Crystal, Symmetry, Method, Volume [Å³/atom]
Na8 O3 Se1, Pm-3m, PET-OMAD-S (machine-learned potential), 17